{"formula": "an extra S atom in amorphous Ta4N5", "case": "in one cell, at the highest saddle of the easiest endless path, with nearby atoms N 1.96, Ta 2.40, Ta 2.46, Ta 2.47, Ta 2.76 Å away", "xc": "r²SCAN", "remark": "a learned potential made the glass", "imaginary wavenumber of S with the host held fixed, lowest of its three modes [cm-1]": 192, "second-highest of the three vibrational frequencies of S in the frozen host [cm-1]": 377, "highest of the three normal-mode frequencies of sulfur in a rigid host [cm-1]": 407}